When Ba2CN2BrI (Cm) (at 6 GPa) is calculated with DFT-PBEsol (remark: without LO-TO splitting), the top optical phonon is 2039 cm⁻¹.
We ran SevenNet-l3i5 (machine-learned potential) on Pt2Cu3 (R-3m) (remark: without LO-TO splitting) and found that its top optical phonon is 254 cm⁻¹.